Simulation summary

amorphous gallium zinc oxide (Ga:Zn = 5:1 in atomic ratio) with interstitial oxygen, averaged over sites by r2SCAN + transition-state theory (remark: a learned potential made the glass; not checked against measurements; it may sooner change its charge at most sites; a lower hop is often missed) → log10 of the lowest-barrier hop rate per second, charge 0, O-O bond passing to another pair of O, at 100 °C -0.5, log10 of the lowest-barrier hop rate per second, charge 0, O-O bond passing to another pair of O, at 250 °C 3.4, log10 of the lowest-barrier hop rate per second, charge 0, O-O bond passing to another pair of O, at 400 °C 5.6
interstitial H in amorphous In-Si oxide (In:Si = 5:1), mean over sites by HSE06 + transition-state theory with r2SCAN prefactors (remark: a learned potential made the glass; not checked against measurements; only 6 of 18 sites gave a value; in r2SCAN it would probably ionise first at some sites; a larger cell would probably lower r2SCAN's barrier at some sites) → order of magnitude (log10) of the per-second rate of the lowest-barrier hop from H on metal to hydroxyl at 100 °C, charge -1 1.7, order of magnitude (log10) of the per-second rate of the lowest-barrier hop from H on metal to hydroxyl at 250 °C, charge -1 5.0, order of magnitude (log10) of the per-second rate of the lowest-barrier hop from H on metal to hydroxyl at 400 °C, charge -1 6.9
interstitial F in amorphous In-Ga-Zn oxide (In:Ga:Zn = 1:2:1), mean over sites by HSE06 (relaxed in HSE06) + transition-state theory with r2SCAN prefactors (remark: a learned potential made the glass; not checked against measurements; a lower hop is often missed; one hop doesn't show how mobile it is) → log10(rate/s⁻¹) of the lowest-barrier F hop to a new site, q = -1, T = 100 °C 0.4, log10(rate/s⁻¹) of the lowest-barrier F hop to a new site, q = -1, T = 250 °C 3.9, log10(rate/s⁻¹) of the lowest-barrier F hop to a new site, q = -1, T = 400 °C 5.9
interstitial O in amorphous InGaZnO4 of low density (5.24 g/cm³), mean over sites by DD-PBE0 + transition-state theory with r2SCAN prefactors (remark: a learned potential made the glass; not checked against measurements; it may sooner change its charge at some sites; a lower hop is often missed) → log₁₀(k/s⁻¹) for the lowest-barrier hop of the excess oxide ion, q = -2, 100 °C 0.2, log₁₀(k/s⁻¹) for the lowest-barrier hop of the excess oxide ion, q = -2, 250 °C 3.7, log₁₀(k/s⁻¹) for the lowest-barrier hop of the excess oxide ion, q = -2, 400 °C 5.7
interstitial molecular N2 in amorphous In-Ga-Zn-O with In:Ga:Zn of 10:1:1, void-adjacent site average by DD-PBE0 + transition-state theory with r2SCAN prefactors (remark: a learned potential made the glass; not checked against measurements; a lower hop is often missed; one hop doesn't show how mobile it is) → log10 rate of the lowest-barrier N2 diffusion hop, in s⁻¹, charge state 0, T = 100 °C -5.3, log10 rate of the lowest-barrier N2 diffusion hop, in s⁻¹, charge state 0, T = 250 °C -0.1, log10 rate of the lowest-barrier N2 diffusion hop, in s⁻¹, charge state 0, T = 400 °C 2.7
interstitial H in amorphous In2O3, mean over sites by HSE06 + transition-state theory with r2SCAN prefactors (remark: a learned potential made the glass; not checked against measurements; in r2SCAN it would probably ionise first at some sites; a larger cell would probably lower r2SCAN's barrier at some sites) → order of magnitude (log10) of the per-second rate of the lowest-barrier H hop among the metals at 100 °C, charge state -1 3.4, order of magnitude (log10) of the per-second rate of the lowest-barrier H hop among the metals at 250 °C, charge state -1 6.2, order of magnitude (log10) of the per-second rate of the lowest-barrier H hop among the metals at 400 °C, charge state -1 7.7
amorphous indium tantalum oxide (In:Ta = 5:1 in atomic ratio) with interstitial hydrogen, averaged over sites by r2SCAN + transition-state theory (remark: a learned potential made the glass; not checked against measurements; leaves out hops that are too fast for the theory, which lowers the mean) → log10(k/s⁻¹) for the lowest-barrier proton transfer between O atoms at 400 °C, q = +1 8.5
an O vacancy holding one H in amorphous In-Ga oxide (In:Ga = 2:1), mean over sites by DD-PBE0 + transition-state theory with r2SCAN prefactors (remark: a learned potential made the glass; not checked against measurements; in r2SCAN it would probably ionise first at some sites) → order of magnitude (log10) of the per-second rate of the lowest-barrier hop from H on metal to hydroxyl at 100 °C, charge +1 -2.3, order of magnitude (log10) of the per-second rate of the lowest-barrier hop from H on metal to hydroxyl at 250 °C, charge +1 2.1
an O vacancy in amorphous Ga-Zn oxide (Ga:Zn = 2:1), mean over sites by HISS + transition-state theory with r2SCAN prefactors (remark: a learned potential made the glass; not checked against measurements; in r2SCAN it would probably ionise first at most sites; a larger cell would probably lower r2SCAN's barrier at some sites) → log10 of the vacancy hop rate (s⁻¹), lowest-barrier hop, charge state 0, 100 °C -15.8, log10 of the vacancy hop rate (s⁻¹), lowest-barrier hop, charge state 0, 250 °C -7.3, log10 of the vacancy hop rate (s⁻¹), lowest-barrier hop, charge state 0, 400 °C -2.6
vacant O site in amorphous In–Hf oxide (In:Hf = 5:1), averaged over sites by HISS + transition-state theory with r2SCAN prefactors (remark: a learned potential made the glass; not checked against measurements; leaves out hops that are too fast for the theory, which lowers the mean) → log10 of the vacancy hop rate (s⁻¹), lowest-barrier hop, charge state +2, 100 °C 4.1, log10 of the vacancy hop rate (s⁻¹), lowest-barrier hop, charge state +2, 250 °C 6.6, log10 of the vacancy hop rate (s⁻¹), lowest-barrier hop, charge state +2, 400 °C 7.7
O vacancy holding two H in amorphous In-Ga-Zn oxide (In:Ga:Zn = 1:3:2), averaged over sites by HISS + transition-state theory with r2SCAN prefactors (remark: a learned potential made the glass; not checked against measurements; leaves out hops that are too fast for the theory, which lowers the mean) → order of magnitude (log10) of the per-second rate of the lowest-barrier H hop among the metals at 250 °C, charge state 0 5.3, order of magnitude (log10) of the per-second rate of the lowest-barrier H hop among the metals at 400 °C, charge state 0 7.1
H at an interstitial site in amorphous In-Hf-Zn oxide (In:Hf:Zn = 3:1:2 at. ratio), averaged over sites by HSE06 (relaxed in HSE06) + transition-state theory with r2SCAN prefactors (remark: a learned potential made the glass; not checked against measurements; in r2SCAN it would probably ionise first at some sites) → order of magnitude (log10) of the per-second rate of the lowest-barrier H hop among the metals at 100 °C, charge state -1 0.4, order of magnitude (log10) of the per-second rate of the lowest-barrier H hop among the metals at 250 °C, charge state -1 4.0, order of magnitude (log10) of the per-second rate of the lowest-barrier H hop among the metals at 400 °C, charge state -1 6.0
F_O in amorphous Ga-Zn oxide (Ga:Zn = 1:2), averaged over sites by HISS + transition-state theory with r2SCAN prefactors (remark: a learned potential made the glass; not checked against measurements; a lower hop is often missed; one hop doesn't show how mobile it is) → log10(rate/s⁻¹) of the lowest-barrier F hop to a new site, q = +1, T = 100 °C -11.6, log10(rate/s⁻¹) of the lowest-barrier F hop to a new site, q = +1, T = 250 °C -4.5, log10(rate/s⁻¹) of the lowest-barrier F hop to a new site, q = +1, T = 400 °C -0.5
an O vacancy in amorphous In-Al-Zn oxide (In:Al:Zn = 3:1:2), mean over sites by HSE06 + transition-state theory with r2SCAN prefactors (remark: a learned potential made the glass; not checked against measurements) → log10 of the vacancy hop rate (s⁻¹), lowest-barrier hop, charge state +2, 100 °C 4.4, log10 of the vacancy hop rate (s⁻¹), lowest-barrier hop, charge state +2, 250 °C 6.8
amorphous indium gallium oxide (In:Ga = 3:1 in atomic ratio) with interstitial oxygen, averaged over sites by HSE06 + transition-state theory with r2SCAN prefactors (remark: a learned potential made the glass; not checked against measurements; it may sooner change its charge at some sites; a lower hop is often missed; leaves out hops that are too fast for the theory, which lowers the mean) → log₁₀(k/s⁻¹) for the lowest-barrier hop of the excess oxide ion, q = -2, 100 °C 1.1, log₁₀(k/s⁻¹) for the lowest-barrier hop of the excess oxide ion, q = -2, 250 °C 4.5, log₁₀(k/s⁻¹) for the lowest-barrier hop of the excess oxide ion, q = -2, 400 °C 6.5
interstitial H in amorphous In-Si-Zn oxide (In:Si:Zn = 3:1:2), mean over sites by HISS + transition-state theory with r2SCAN prefactors (remark: a learned potential made the glass; not checked against measurements; in r2SCAN it would probably ionise first at some sites; a larger cell would probably lower r2SCAN's barrier at some sites) → order of magnitude (log10) of the per-second rate of the lowest-barrier hop from H on metal to hydroxyl at 100 °C, charge -1 -2.5, order of magnitude (log10) of the per-second rate of the lowest-barrier hop from H on metal to hydroxyl at 250 °C, charge -1 2.0, order of magnitude (log10) of the per-second rate of the lowest-barrier hop from H on metal to hydroxyl at 400 °C, charge -1 4.5
interstitial O in amorphous In-Zn oxide (In:Zn = 1:3), mean over sites by r2SCAN + transition-state theory (remark: a learned potential made the glass; not checked against measurements; it may sooner change its charge at most sites; a lower hop is often missed) → log10 of the lowest-barrier hop rate per second, charge 0, O-O bond passing to another pair of O, at 100 °C -0.2, log10 of the lowest-barrier hop rate per second, charge 0, O-O bond passing to another pair of O, at 250 °C 3.6, log10 of the lowest-barrier hop rate per second, charge 0, O-O bond passing to another pair of O, at 400 °C 5.8
interstitial molecular O2 in amorphous indium gallium oxide (In:Ga = 1:1), void-adjacent site average by HSE06 + transition-state theory with r2SCAN prefactors (remark: a learned potential made the glass; not checked against measurements; only 4 of 8 sites gave a value; it may sooner change its charge at most sites; a lower hop is often missed; one hop doesn't show how mobile it is) → log10 rate of the lowest-barrier O2 diffusion hop, in s⁻¹, charge state 0, T = 100 °C -22.9, log10 rate of the lowest-barrier O2 diffusion hop, in s⁻¹, charge state 0, T = 250 °C -12.8, log10 rate of the lowest-barrier O2 diffusion hop, in s⁻¹, charge state 0, T = 400 °C -7.3
F at an interstitial site in amorphous In-Ga-Zn oxide (In:Ga:Zn = 5:1:3 at. ratio), averaged over sites by r2SCAN + transition-state theory (remark: a learned potential made the glass; not checked against measurements; a lower hop is often missed; one hop doesn't show how mobile it is) → log10(rate/s⁻¹) of the lowest-barrier F hop to a new site, q = -1, T = 100 °C 0.6, log10(rate/s⁻¹) of the lowest-barrier F hop to a new site, q = -1, T = 250 °C 4.2, log10(rate/s⁻¹) of the lowest-barrier F hop to a new site, q = -1, T = 400 °C 6.1
amorphous indium zinc oxide (In:Zn = 1:5 in atomic ratio) with interstitial chlorine, averaged over sites by HSE06 (relaxed in HSE06) + transition-state theory with r2SCAN prefactors (remark: a learned potential made the glass; not checked against measurements; a lower hop is often missed; one hop doesn't show how mobile it is) → log10(rate/s⁻¹) of the lowest-barrier Cl hop to a new site, q = -1, T = 100 °C -5.1, log10(rate/s⁻¹) of the lowest-barrier Cl hop to a new site, q = -1, T = 250 °C 0.2, log10(rate/s⁻¹) of the lowest-barrier Cl hop to a new site, q = -1, T = 400 °C 3.1
two H sitting in one O vacancy of amorphous Ga-Zn oxide having Ga:Zn = 1:1, averaged over sites by r2SCAN + transition-state theory (remark: a learned potential made the glass; not checked against measurements) → log₁₀(k/s⁻¹), 2 M–H → M–H + hydroxyl via the lowest barrier, charge state 0, 100 °C -5.4, log₁₀(k/s⁻¹), 2 M–H → M–H + hydroxyl via the lowest barrier, charge state 0, 250 °C -0.1, log₁₀(k/s⁻¹), 2 M–H → M–H + hydroxyl via the lowest barrier, charge state 0, 400 °C 2.9
F_O in amorphous In-Ga-Zn-O (In:Ga:Zn = 1:1:4), averaged over sites by HSE06 + transition-state theory with r2SCAN prefactors (remark: a learned potential made the glass; not checked against measurements; a lower hop is often missed; one hop doesn't show how mobile it is) → log10(rate/s⁻¹) of the lowest-barrier F hop to a new site, q = +1, T = 100 °C -6.4, log10(rate/s⁻¹) of the lowest-barrier F hop to a new site, q = +1, T = 250 °C -0.7, log10(rate/s⁻¹) of the lowest-barrier F hop to a new site, q = +1, T = 400 °C 2.4
O vacancy capturing one H in amorphous Sn-Zn-O (Sn:Zn = 2:1), averaged over sites by DD-PBE0 + transition-state theory with r2SCAN prefactors (remark: a learned potential made the glass; not checked against measurements; in r2SCAN it would probably ionise first at some sites) → order of magnitude (log10) of the per-second rate of the lowest-barrier hop from H on metal to hydroxyl at 100 °C, charge +1 -0.7, order of magnitude (log10) of the per-second rate of the lowest-barrier hop from H on metal to hydroxyl at 250 °C, charge +1 3.3, order of magnitude (log10) of the per-second rate of the lowest-barrier hop from H on metal to hydroxyl at 400 °C, charge +1 5.5
O-vacancy defect in a-In-Ga-Zn-O of metal composition In:Ga:Zn = 2:3:1 (atomic), averaged over sites by HISS + transition-state theory with r2SCAN prefactors (remark: a learned potential made the glass; not checked against measurements; in r2SCAN it would probably ionise first at most sites; a larger cell would probably lower r2SCAN's barrier at most sites) → log10 of the vacancy hop rate (s⁻¹), lowest-barrier hop, charge state 0, 400 °C -2.3
an O vacancy holding two H in amorphous In-Ga-Zn oxide (In:Ga:Zn = 3:1:2), mean over sites by DD-PBE0 + transition-state theory with r2SCAN prefactors (remark: a learned potential made the glass; not checked against measurements; in r2SCAN it would probably ionise first at some sites; a larger cell would probably lower r2SCAN's barrier at some sites) → log₁₀(k/s⁻¹), 2 M–H → M–H + hydroxyl via the lowest barrier, charge state 0, 100 °C -2.2, log₁₀(k/s⁻¹), 2 M–H → M–H + hydroxyl via the lowest barrier, charge state 0, 250 °C 2.1
amorphous indium zinc oxide (In:Zn = 1:2 in atomic ratio) with interstitial oxygen, averaged over sites by HSE06 (relaxed in HSE06) + transition-state theory with r2SCAN prefactors (remark: a learned potential made the glass; not checked against measurements; it may sooner change its charge at some sites; a lower hop is often missed) → log₁₀(k/s⁻¹) for the lowest-barrier hop of the excess oxide ion, q = -2, 100 °C 2.5, log₁₀(k/s⁻¹) for the lowest-barrier hop of the excess oxide ion, q = -2, 250 °C 5.6, log₁₀(k/s⁻¹) for the lowest-barrier hop of the excess oxide ion, q = -2, 400 °C 7.3
two H sitting in one O vacancy of amorphous In-Ga oxide having In:Ga = 1:2, averaged over sites by DD-PBE0 + transition-state theory with r2SCAN prefactors (remark: a learned potential made the glass; not checked against measurements; only 4 of 8 sites gave a value; a larger cell would probably lower r2SCAN's barrier at some sites) → log₁₀(k/s⁻¹), 2 M–H → M–H + hydroxyl via the lowest barrier, charge state 0, 100 °C 0.0, log₁₀(k/s⁻¹), 2 M–H → M–H + hydroxyl via the lowest barrier, charge state 0, 250 °C 3.8, log₁₀(k/s⁻¹), 2 M–H → M–H + hydroxyl via the lowest barrier, charge state 0, 400 °C 5.9
O vacancy capturing one H in amorphous In-La-O (In:La = 5:1), averaged over sites by HSE06 (relaxed in HSE06) + transition-state theory with r2SCAN prefactors (remark: a learned potential made the glass; not checked against measurements; in r2SCAN it would probably ionise first at some sites) → order of magnitude (log10) of the per-second rate of the lowest-barrier H hop among the metals at 100 °C, charge state +1 -17.2, order of magnitude (log10) of the per-second rate of the lowest-barrier H hop among the metals at 250 °C, charge state +1 -8.4, order of magnitude (log10) of the per-second rate of the lowest-barrier H hop among the metals at 400 °C, charge state +1 -3.5
amorphous gallium tin oxide (Ga:Sn = 1:1 in atomic ratio) with interstitial hydrogen, averaged over sites by HISS + transition-state theory with r2SCAN prefactors (remark: a learned potential made the glass; not checked against measurements) → log10(k/s⁻¹) for the lowest-barrier proton transfer between O atoms at 100 °C, q = +1 4.1, log10(k/s⁻¹) for the lowest-barrier proton transfer between O atoms at 250 °C, q = +1 6.6, log10(k/s⁻¹) for the lowest-barrier proton transfer between O atoms at 400 °C, q = +1 8.0
an O vacancy holding one H in amorphous Sn-Zn oxide (Sn:Zn = 1:2), mean over sites by DD-PBE0 + transition-state theory with r2SCAN prefactors (remark: a learned potential made the glass; not checked against measurements) → order of magnitude (log10) of the per-second rate of the lowest-barrier H hop among the metals at 100 °C, charge state +1 -10.7, order of magnitude (log10) of the per-second rate of the lowest-barrier H hop among the metals at 250 °C, charge state +1 -3.8, order of magnitude (log10) of the per-second rate of the lowest-barrier H hop among the metals at 400 °C, charge state +1 0.1
an O vacancy in amorphous In-Sn oxide (In:Sn = 1:1), mean over sites by HSE06 (relaxed in HSE06) + transition-state theory with r2SCAN prefactors (remark: a learned potential made the glass; not checked against measurements) → log10 of the vacancy hop rate (s⁻¹), lowest-barrier hop, charge state +2, 100 °C 4.2, log10 of the vacancy hop rate (s⁻¹), lowest-barrier hop, charge state +2, 250 °C 6.8, log10 of the vacancy hop rate (s⁻¹), lowest-barrier hop, charge state +2, 400 °C 8.2